At the r2SCAN meta-GGA level, Sb substituting for Se (next to 3 Cd and 1 Mg) in MgCd6ZnSe8 (I-4m2) (1 in 16) (remark: doubtful) shows a substitution energy of 2.69 eV.
At the MS-B86bl level, substitutional hafnium on the tantalum site in MoW6Ta (P4/mmm) (1/4 substitution) (remark: doubtful: it includes the strain energy of another functional's geometry) shows a substitution energy of 0.34 eV.
At the DFT (PBEsol) level, substitutional tantalum on the thorium site in Fe17Th2H3 (R-3m) (1/4 substitution) (remark: doubtful) shows a substitution energy of 1.32 eV.
At the DFT-LDA level, substitutional copper on the palladium site in AuPd2Zr (I4/mmm) (1/16 substitution) (remark: doubtful: it includes the strain energy of another functional's geometry) shows a substitution energy of 1.16 eV.